DFT results

triclinic HZn₂PO₅ (space group P1̄, #2), Zn-site Cu (site 1 of 2), 1/8 substitution
functional: GGA-PBEsol
substitution energy: 2.3 eV

SiSeS (space group Pban), Br substituting for Se, 1 in 16
functional: r²SCAN+D3(BJ)
remark: doubtful: it includes the strain energy of another functional's geometry
substitution energy: 0.8 eV

Cd2SeTe (space group R3m), I substituting for Se, 1 in 7
functional: GGA-PBE
substitution energy: 0.7 eV

orthorhombic ordered In₀.₅Al₀.₅Sb (space group Pmm2, #25), In-site Hf, 1/8 substitution
functional: PET-OMat-S (machine-learned potential)
remark: doubtful
substitution energy: -0.1 eV

orthorhombic In₆P₅As (space group C222, #21), In-site Mg (next to 1 As and 3 P), 1/12 substitution
functional: PET-OMat-S (machine-learned potential)
substitution energy: -0.1 eV

monoclinic In₄AlN₂Sb₃ (space group Cm, #8), Sb-site Se (next to 4 In), 1/9 substitution
functional: SevenNet-0 (machine-learned potential)
substitution energy: -1.5 eV

In4GaAs5 (space group R3m), Te substituting for As (site 3 of 5), 1 in 20
functional: revTPSS
remark: doubtful: it includes the strain energy of another functional's geometry
substitution energy: 0.2 eV

triclinic ordered Sb₂Se₀.₅Te₂.₅ (space group P1̄, #2), Sb-site Ge (next to 2 Se and 4 Te), 1/12 substitution
functional: r²SCAN
remark: doubtful
substitution energy: 0.4 eV

rhombohedral AgLi₅AlSn (space group R3m, #160), Ag-site Pb, 1/4 substitution
functional: GGA-PBEsol
substitution energy: 0.4 eV

trigonal TiMo₃Se₃Te₅ (space group P3m1, #156), Se-site As (site 3 of 3), 1/9 substitution
functional: LDA
substitution energy: 1.2 eV

tetragonal Li₂MnCoP₂ (space group P4̄m2, #115), Co-site Zn, 1/8 substitution
functional: GGA-PBEsol
remark: doubtful: it includes the strain energy of another functional's geometry
substitution energy: 1.4 eV

TiIrO4 (space group Cmmm), Cl substituting for O (next to 1 Ir and 2 Ti), 1 in 16
functional: GGA-PBE
remark: doubtful: it includes the strain energy of another functional's geometry
substitution energy: 2.1 eV

rhombohedral ordered GaAs₀.₂₅Sb₀.₇₅ (space group R3m, #160), As-site Si, 1/4 substitution
functional: MACE-MPA-0 (machine-learned potential)
substitution energy: 0.8 eV

tetragonal TaRu₂Al (space group P4/mmm, #123), Ru-site Ir, 1/16 substitution
functional: LDA
remark: doubtful: it includes the strain energy of another functional's geometry
substitution energy: 0.0 eV

trigonal ordered HfS₁.₅Se₀.₅ (space group P3m1, #156), Hf-site In (next to 6 S), 1/8 substitution
functional: LDA
remark: doubtful: it includes the strain energy of another functional's geometry
substitution energy: 4.4 eV

rhombohedral ordered Sn₀.₅Ge₀.₂₅Si₀.₂₅ (space group R3m, #160), Sn-site In (next to 1 Ge and 3 Si), 1/14 substitution
functional: PET-OMat-S (machine-learned potential)
substitution energy: 0.3 eV

cubic ordered Cd₀.₂₅Hg₀.₇₅Te (space group P4̄3m, #215), Cd-site Ga, 1/4 substitution
functional: GGA-PBE
remark: doubtful
substitution energy: 0.4 eV

hexagonal LiCdC₁₂ (space group P6/mmm, #191), Cd-site Pb, 1/4 substitution
functional: MACE-MPA-0 (machine-learned potential)
substitution energy: 2.6 eV

Si2GeN4 (space group P21/m), O substituting for N (site 2 of 4), 1 in 16
functional: MACE-MPA-0+D3(BJ) (machine-learned potential)
substitution energy: -1.7 eV

Sc5InN6 (space group Cmmm), Ti substituting for Sc (site 1 of 3), 1 in 10
functional: r²SCAN
substitution energy: 0.8 eV

tetragonal ordered In₀.₅Al₀.₅P (space group P4̄m2, #115), Al-site Cd, 1/8 substitution
functional: MACE-MPA-0 (machine-learned potential)
substitution energy: 1.2 eV

orthorhombic MgSiN₂, N-site S (site 1 of 2), 1/16 substitution
functional: LDA
remark: doubtful: it includes the strain energy of another functional's geometry
substitution energy: 4.5 eV

TiTaC2 (space group P4/mmm), Hf substituting for Ti, 1 in 8
functional: GGA-PBEsol
substitution energy: 0.0 eV

trigonal InGaAlP₃ (space group P3m1, #156), Ga-site Cd (site 1 of 2), 1/6 substitution
functional: PBE+D3(BJ)
remark: doubtful: it includes the strain energy of another functional's geometry
substitution energy: 1.3 eV